First-principles data

Q: What does r2SCAN give for AgAuAl2O4 (P-6m2, no. 187) (remark: without LO-TO splitting)?
A: The highest Γ-point phonon frequency is 802 1/cm.

Q: What does r2SCAN give for Li3Sr2NbN4 (Pnnm, no. 58) (remark: without LO-TO splitting)?
A: The highest Γ-point phonon frequency is 802 1/cm.